optB88-vdW//r2SCAN+rVV10 predicts that the reaction Hf(NEtMe)4 → C12H31HfN4* + H* (by C-H scission; Hf(NEtMe)4 = tetrakis(ethylmethylamido)hafnium) at a full inhibitor layer of 3-hexyne (bound by hexyne → C6H9* + ½ H2; 3.2 per nm²) on bare ruthenium(0001) (lateral cell area: 1.57 nm²) (remark: not checked against measurements) has a transition-state energy (relative to the separated reactants) of 1.14 eV, an activation barrier (from the adsorbed state) of 2.20 eV, a shift of the transition-state energy by the inhibitor (inhibited less uninhibited surface, each at its best site) of 3.77 eV and a reaction energy (from the separated reactants to the adsorbed products) of 0.58 eV.
ωB97M-V/SMD//B3LYP-D4 predicts that low-k OSG hydrolysis in water with HF assisting (cluster Si(CH₃)₃-OSiH₃, Si-O bond broken) (3 additional explicit water molecules, 1 M etchant, direct pathway without adduct formation) (remark: this method missed its lab check) has a Gibbs energy barrier at 25 °C (largest rise from the reactants or any minimum reached first) of 108.2 kJ/mol, a log10 of the Eyring rate per bond in s⁻¹ (25 °C, 1 mol/L of etchant) of -6.2 and a log10 of the second-order Eyring rate constant per bond in L mol⁻¹ s⁻¹ (25 °C, dilute limit) of -6.2.
r2SCAN+rVV10//rev-vdW-DF2 predicts that *ScI₂ + *H → *ScI + *HI on the mixed Al/Sc-terminated Al₃Sc(111) surface (remark: the same calculation in rev-vdW-DF2 missed its lab check; no saddle, and the path may rise further; the top lies below the separated reactants or products) has an energy of the proposed path's top above the separately adsorbed reactants of 2.66 eV.
GGA-PBEsol predicts that a defect pair of beryllium substituting for aluminum and an aluminum vacancy in alpha-aluminum(III) oxide (space group R3̄c, #167) (in the most stable geometry along its diffusion pathway) (remark: the pair may not be bound; a rival form or path lies close; not checked against measurements) has a lowest principal value of the elastic dipole (positive if it expands the crystal) (charge -4, Fermi level at the valence band top) of -1.7 eV, a middle principal value of the elastic dipole (positive if it expands the crystal) (charge -4, Fermi level at the valence band top) of 15.2 eV and a highest principal value of the elastic dipole (positive if it expands the crystal) (charge -4, Fermi level at the valence band top) of 19.0 eV.